First-principles data

r2SCAN meta-GGA run on amorphous Ga2O3, O vacancy holding one H (charge 0; as H on metal; the missing O was bonded to 3 Ga; nearest metals Ga at 1.7 Å, Ga at 1.8 Å, Ga at 1.9 Å, Ga at 3.3 Å and Ga at 3.3 Å) (remark: not checked against measurements; a learned potential made the glass; this form is never the stable one in HSE06) finished: In, Ga and H hyperfine-induced ESR width (SD of the full spectrum about its centre) = 116.7 mT, rms width of the whole ESR spectrum from In, Ga and H hyperfine coupling with the dominant nucleus omitted = 26.6 mT, participation ratio (PR) of the spin density as a fraction of a roughly 180-atom cell = 0.033
LAK on r2SCAN geometries run on a-Ga-Zn-O (cation ratio Ga:Zn = 1:1), interstitial H (charge 0; as H on metal; nearest metals Zn at 1.8 Å, Ga at 2.6 Å, Ga at 2.7 Å, Ga at 2.8 Å and Ga at 2.9 Å) (remark: not checked against measurements; a learned potential made the glass; this form is never the stable one in HSE06) finished: In, Ga and H hyperfine-induced ESR width (SD of the full spectrum about its centre) = 19.4 mT, rms width of the whole ESR spectrum from In, Ga and H hyperfine coupling with the dominant nucleus omitted = 2.2 mT, participation ratio (PR) of the spin density as a fraction of a roughly 160-atom cell = 0.031
r2SCAN meta-GGA run on reduced-density amorphous InGaZnO4 (ρ = 4.75 g cm⁻³), interstitial H (charge 0; as H on metal; nearest metals In at 2.3 Å, In at 2.5 Å, In at 2.6 Å, Ga at 2.7 Å and In at 2.8 Å) (remark: not checked against measurements; a learned potential made the glass; the structure isn't a minimum in HSE06; this form is never the stable one in HSE06) finished: In, Ga and H hyperfine-induced ESR width (SD of the full spectrum about its centre) = 35.9 mT, rms width of the whole ESR spectrum from In, Ga and H hyperfine coupling with the dominant nucleus omitted = 27.9 mT, participation ratio (PR) of the spin density as a fraction of a roughly 170-atom cell = 0.026
r2SCAN meta-GGA run on a-Ga-Zn-O (cation ratio Ga:Zn = 5:1), O vacancy (charge +1; the missing O was bonded to 3 Ga; nearest metals Ga at 1.6 Å, Ga at 1.7 Å, Ga at 2.6 Å, Ga at 3.3 Å and Ga at 3.4 Å) (remark: not checked against measurements; a learned potential made the glass; the structure isn't a minimum in HSE06; this form is never the stable one in HSE06) finished: In, Ga and H hyperfine-induced ESR width (SD of the full spectrum about its centre) = 45.1 mT, rms width of the whole ESR spectrum from In, Ga and H hyperfine coupling with the dominant nucleus omitted = 28.0 mT, participation ratio (PR) of the spin density as a fraction of a roughly 170-atom cell = 0.050
HSE06 on r2SCAN geometries run on a-Ga-Zn-O (cation ratio Ga:Zn = 1:5), O vacancy (charge +1; the missing O was bonded to 1 Ga and 3 Zn; nearest metals Ga at 1.7 Å, Zn at 1.9 Å, Zn at 2.5 Å, Zn at 2.7 Å and Ga at 3.2 Å) (remark: not checked against measurements; a learned potential made the glass; this form is never the stable one in HSE06) finished: In, Ga and H hyperfine-induced ESR width (SD of the full spectrum about its centre) = 84.4 mT, rms width of the whole ESR spectrum from In, Ga and H hyperfine coupling with the dominant nucleus omitted = 1.2 mT, participation ratio (PR) of the spin density as a fraction of a roughly 150-atom cell = 0.035
r2SCAN meta-GGA run on a-In-Zn-O (cation ratio In:Zn = 1:3), O vacancy holding two H (charge +1; as two H on metals; the missing O was bonded to 1 In and 3 Zn; nearest metals In at 1.9 Å, Zn at 2.1 Å, Zn at 2.2 Å, Zn at 2.4 Å and In at 3.3 Å) (remark: not checked against measurements; a learned potential made the glass; the structure isn't a minimum in HSE06; this form is never the stable one in HSE06) finished: In, Ga and H hyperfine-induced ESR width (SD of the full spectrum about its centre) = 12.2 mT, rms width of the whole ESR spectrum from In, Ga and H hyperfine coupling with the dominant nucleus omitted = 3.0 mT, participation ratio (PR) of the spin density as a fraction of a roughly 150-atom cell = 0.048
HSE06 on r2SCAN geometries run on a-Ga-Zn-O (cation ratio Ga:Zn = 1:2), O vacancy holding one H (charge 0; with one electron trapped on metals) (remark: not checked against measurements; a learned potential made the glass; such forms are almost never the stable ones; some sites may ionize in a larger cell) finished: average overall EPR linewidth (standard deviation) from In, Ga and H hyperfine interactions for 10 sites = 70.1 mT, rms width of the whole ESR spectrum from In, Ga and H hyperfine splittings (smallest of 10 sites) = 1.6 mT, maximum standard deviation of the full EPR spectrum due to In, Ga and H hyperfine coupling among 10 sites = 128.4 mT, site-to-site variability (1σ) of the overall EPR envelope width, taken as a standard deviation, from In, Ga and H hyperfine structure (10 sites) = 43.6 mT
HSE06 on r2SCAN geometries run on a-In-Zn-O (cation ratio In:Zn = 1:1), interstitial H (charge 0; as H on metal; nearest metals Zn at 1.7 Å, In at 2.1 Å, In at 2.4 Å, In at 3.0 Å and In at 3.3 Å) (remark: not checked against measurements; a learned potential made the glass; the structure isn't a minimum in HSE06; this form is never the stable one in HSE06) finished: In, Ga and H hyperfine-induced ESR width (SD of the full spectrum about its centre) = 26.4 mT, rms width of the whole ESR spectrum from In, Ga and H hyperfine coupling with the dominant nucleus omitted = 17.6 mT, participation ratio (PR) of the spin density as a fraction of a roughly 160-atom cell = 0.042
LAK on r2SCAN geometries run on a-Ga-Zn-O (cation ratio Ga:Zn = 2:1), O vacancy (charge +1; the missing O was bonded to 1 Ga and 2 Zn; nearest metals Zn at 1.5 Å, Ga at 2.0 Å, Zn at 2.8 Å, Ga at 3.0 Å and Zn at 3.1 Å) (remark: not checked against measurements; a learned potential made the glass; this form is never the stable one in HSE06) finished: In, Ga and H hyperfine-induced ESR width (SD of the full spectrum about its centre) = 25.6 mT, rms width of the whole ESR spectrum from In, Ga and H hyperfine coupling with the dominant nucleus omitted = 1.9 mT, participation ratio (PR) of the spin density as a fraction of a roughly 170-atom cell = 0.046
r2SCAN meta-GGA run on a-InGaZnO (In:Ga:Zn = 1:2:1), O vacancy (charge +1; the missing O was bonded to 1 In, 2 Ga and 1 Zn; nearest metals Ga at 1.8 Å, In at 1.9 Å, Ga at 2.5 Å, Zn at 2.6 Å and Ga at 3.8 Å) (remark: not checked against measurements; a learned potential made the glass; this form is never the stable one in HSE06) finished: In, Ga and H hyperfine-induced ESR width (SD of the full spectrum about its centre) = 118.3 mT, rms width of the whole ESR spectrum from In, Ga and H hyperfine coupling with the dominant nucleus omitted = 62.0 mT, participation ratio (PR) of the spin density as a fraction of a roughly 170-atom cell = 0.050
r2SCAN meta-GGA run on a-In-Zn-O (cation ratio In:Zn = 1:5), O vacancy (charge +1; the missing O was bonded to 4 Zn; nearest metals Zn at 1.9 Å, Zn at 1.9 Å, Zn at 2.0 Å, Zn at 2.1 Å and Zn at 3.5 Å) (remark: not checked against measurements; a learned potential made the glass; it may ionize in a larger cell; this form is never the stable one in HSE06) finished: In, Ga and H hyperfine-induced ESR width (SD of the full spectrum about its centre) = 9.7 mT, rms width of the whole ESR spectrum from In, Ga and H hyperfine coupling with the dominant nucleus omitted = 8.0 mT, participation ratio (PR) of the spin density as a fraction of a roughly 150-atom cell = 0.113
HSE06 on r2SCAN geometries run on a-InGaZnO (In:Ga:Zn = 1:3:6), interstitial H (charge 0; as H on metal; nearest metals Zn at 1.7 Å, Zn at 1.7 Å, Ga at 2.8 Å, Zn at 2.8 Å and Zn at 3.1 Å) (remark: not checked against measurements; a learned potential made the glass; the structure isn't a minimum in HSE06; this form is never the stable one in HSE06) finished: In, Ga and H hyperfine-induced ESR width (SD of the full spectrum about its centre) = 14.4 mT, rms width of the whole ESR spectrum from In, Ga and H hyperfine coupling with the dominant nucleus omitted = 1.6 mT, participation ratio (PR) of the spin density as a fraction of a roughly 150-atom cell = 0.050
r2SCAN meta-GGA run on a-InGaZnO (In:Ga:Zn = 2:3:1), O vacancy (charge +1; the missing O was bonded to 1 In and 2 Ga; nearest metals Ga at 1.9 Å, In at 2.6 Å, Ga at 2.8 Å, In at 3.2 Å and Ga at 3.5 Å) (remark: not checked against measurements; a learned potential made the glass; it may ionize in a larger cell; this form is never the stable one in HSE06) finished: In, Ga and H hyperfine-induced ESR width (SD of the full spectrum about its centre) = 91.8 mT, rms width of the whole ESR spectrum from In, Ga and H hyperfine coupling with the dominant nucleus omitted = 50.0 mT, participation ratio (PR) of the spin density as a fraction of a roughly 170-atom cell = 0.053
r2SCAN meta-GGA run on amorphous In-Ga-Zn oxide (In:Ga:Zn = 2:1:2), O vacancy (charge +1; the missing O was bonded to 1 In and 3 Zn; nearest metals Zn at 1.5 Å, Zn at 2.1 Å, In at 2.5 Å, Zn at 3.5 Å and Ga at 3.6 Å) (remark: not checked against measurements; a learned potential made the glass; it may ionize in a larger cell; this form is never the stable one in HSE06) finished: In, Ga and H hyperfine-induced ESR width (SD of the full spectrum about its centre) = 40.4 mT, rms width of the whole ESR spectrum from In, Ga and H hyperfine coupling with the dominant nucleus omitted = 18.6 mT, participation ratio (PR) of the spin density as a fraction of a roughly 160-atom cell = 0.066
LAK on r2SCAN geometries run on a-In-Ga-O (cation ratio In:Ga = 1:5), O vacancy (charge +1; the missing O was bonded to 1 In and 2 Ga; nearest metals Ga at 1.7 Å, In at 1.9 Å, Ga at 2.3 Å, Ga at 3.2 Å and Ga at 3.4 Å) (remark: not checked against measurements; a learned potential made the glass; this form is never the stable one in HSE06) finished: In, Ga and H hyperfine-induced ESR width (SD of the full spectrum about its centre) = 125.2 mT, rms width of the whole ESR spectrum from In, Ga and H hyperfine coupling with the dominant nucleus omitted = 59.1 mT, participation ratio (PR) of the spin density as a fraction of a roughly 180-atom cell = 0.044
r2SCAN meta-GGA run on a-InGaZnO (In:Ga:Zn = 4:2:3), O vacancy (charge +1; the missing O was bonded to 1 In, 1 Ga and 2 Zn; nearest metals Ga at 1.7 Å, Zn at 2.1 Å, Zn at 2.2 Å, In at 2.4 Å and Zn at 3.5 Å) (remark: not checked against measurements; a learned potential made the glass; this form is never the stable one in HSE06) finished: In, Ga and H hyperfine-induced ESR width (SD of the full spectrum about its centre) = 71.6 mT, rms width of the whole ESR spectrum from In, Ga and H hyperfine coupling with the dominant nucleus omitted = 18.0 mT, participation ratio (PR) of the spin density as a fraction of a roughly 170-atom cell = 0.046
HSE06 on r2SCAN geometries run on a-InGaZnO (In:Ga:Zn = 3:2:1), O vacancy (charge +1) (remark: not checked against measurements; a learned potential made the glass; such forms are almost never the stable ones; most sites may ionize in a larger cell) finished: average overall EPR linewidth (standard deviation) from In, Ga and H hyperfine interactions for 17 sites = 204.2 mT, rms width of the whole ESR spectrum from In, Ga and H hyperfine splittings (smallest of 17 sites) = 38.4 mT, maximum standard deviation of the full EPR spectrum due to In, Ga and H hyperfine coupling among 17 sites = 483.5 mT, site-to-site variability (1σ) of the overall EPR envelope width, taken as a standard deviation, from In, Ga and H hyperfine structure (17 sites) = 141.1 mT
r2SCAN meta-GGA run on a-InGaZnO (In:Ga:Zn = 1:1:2), O vacancy (charge +1; the missing O was bonded to 1 In, 1 Ga and 2 Zn; nearest metals In at 1.8 Å, Zn at 2.4 Å, Zn at 2.4 Å, Ga at 2.7 Å and Zn at 3.4 Å) (remark: not checked against measurements; a learned potential made the glass; this form is never the stable one in HSE06) finished: In, Ga and H hyperfine-induced ESR width (SD of the full spectrum about its centre) = 466.7 mT, rms width of the whole ESR spectrum from In, Ga and H hyperfine coupling with the dominant nucleus omitted = 3.0 mT, participation ratio (PR) of the spin density as a fraction of a roughly 160-atom cell = 0.035
HSE06 on r2SCAN geometries run on amorphous In-Ga-Zn oxide (In:Ga:Zn = 3:1:2), O vacancy holding one H (charge 0; as H on metal; the missing O was bonded to 2 In, 1 Ga and 1 Zn; nearest metals Zn at 1.9 Å, Ga at 2.0 Å, In at 2.1 Å, In at 2.2 Å and Ga at 3.7 Å) (remark: not checked against measurements; a learned potential made the glass; it may ionize in a larger cell; this form is never the stable one in HSE06) finished: In, Ga and H hyperfine-induced ESR width (SD of the full spectrum about its centre) = 712.7 mT, rms width of the whole ESR spectrum from In, Ga and H hyperfine coupling with the dominant nucleus omitted = 39.1 mT, participation ratio (PR) of the spin density as a fraction of a roughly 170-atom cell = 0.029
r2SCAN meta-GGA run on a-In-Ga-O (cation ratio In:Ga = 1:1), O vacancy (charge +1; the missing O was bonded to 3 Ga; nearest metals Ga at 1.8 Å, Ga at 2.0 Å, Ga at 2.5 Å, In at 3.4 Å and Ga at 3.9 Å) (remark: not checked against measurements; a learned potential made the glass; it may ionize in a larger cell; this form is never the stable one in HSE06) finished: In, Ga and H hyperfine-induced ESR width (SD of the full spectrum about its centre) = 125.1 mT, rms width of the whole ESR spectrum from In, Ga and H hyperfine coupling with the dominant nucleus omitted = 39.6 mT, participation ratio (PR) of the spin density as a fraction of a roughly 180-atom cell = 0.031
HSE06 on r2SCAN geometries run on a-InGaZnO (In:Ga:Zn = 1:3:2), O vacancy holding one H (charge 0; as H on metal; the missing O was bonded to 2 Ga and 1 Zn; nearest metals Ga at 1.7 Å, Ga at 1.8 Å, Zn at 2.0 Å, Ga at 3.5 Å and Zn at 3.6 Å) (remark: not checked against measurements; a learned potential made the glass; this form is never the stable one in HSE06) finished: In, Ga and H hyperfine-induced ESR width (SD of the full spectrum about its centre) = 117.6 mT, rms width of the whole ESR spectrum from In, Ga and H hyperfine coupling with the dominant nucleus omitted = 8.8 mT, participation ratio (PR) of the spin density as a fraction of a roughly 170-atom cell = 0.025
r2SCAN meta-GGA run on amorphous In-Ga-Zn oxide (In:Ga:Zn = 1:1:4), O vacancy (charge +1; the missing O was bonded to 1 In and 2 Zn; nearest metals Zn at 1.8 Å, In at 1.9 Å, Zn at 1.9 Å, Zn at 2.9 Å and In at 3.0 Å) (remark: not checked against measurements; a learned potential made the glass; this form is never the stable one in HSE06) finished: In, Ga and H hyperfine-induced ESR width (SD of the full spectrum about its centre) = 119.4 mT, rms width of the whole ESR spectrum from In, Ga and H hyperfine coupling with the dominant nucleus omitted = 3.0 mT, participation ratio (PR) of the spin density as a fraction of a roughly 160-atom cell = 0.079
r2SCAN meta-GGA run on amorphous In-Ga oxide (In:Ga = 1:2), O vacancy (charge +1; the missing O was bonded to 2 Ga; nearest metals Ga at 1.7 Å, Ga at 1.9 Å, Ga at 2.6 Å, In at 3.3 Å and In at 3.6 Å) (remark: not checked against measurements; a learned potential made the glass; this form is never the stable one in HSE06) finished: In, Ga and H hyperfine-induced ESR width (SD of the full spectrum about its centre) = 54.8 mT, rms width of the whole ESR spectrum from In, Ga and H hyperfine coupling with the dominant nucleus omitted = 30.1 mT, participation ratio (PR) of the spin density as a fraction of a roughly 180-atom cell = 0.044
LAK on r2SCAN geometries run on a-InGaZnO (In:Ga:Zn = 1:4:1), O vacancy (charge +1; the missing O was bonded to 1 In, 2 Ga and 1 Zn; nearest metals Ga at 1.8 Å, In at 2.3 Å, Zn at 2.7 Å, Ga at 2.8 Å and Zn at 3.2 Å) (remark: not checked against measurements; a learned potential made the glass; this form is never the stable one in HSE06) finished: In, Ga and H hyperfine-induced ESR width (SD of the full spectrum about its centre) = 119.5 mT, rms width of the whole ESR spectrum from In, Ga and H hyperfine coupling with the dominant nucleus omitted = 74.8 mT, participation ratio (PR) of the spin density as a fraction of a roughly 170-atom cell = 0.042
r2SCAN meta-GGA run on a-In-Zn-O (cation ratio In:Zn = 5:1), O vacancy holding two H (charge +1; as two H on metals; the missing O was bonded to 3 In; nearest metals In at 2.1 Å, In at 2.1 Å, In at 2.2 Å, Zn at 3.3 Å and Zn at 3.4 Å) (remark: not checked against measurements; a learned potential made the glass; the structure isn't a minimum in HSE06; this form is never the stable one in HSE06) finished: In, Ga and H hyperfine-induced ESR width (SD of the full spectrum about its centre) = 18.1 mT, rms width of the whole ESR spectrum from In, Ga and H hyperfine coupling with the dominant nucleus omitted = 13.3 mT, participation ratio (PR) of the spin density as a fraction of a roughly 170-atom cell = 0.036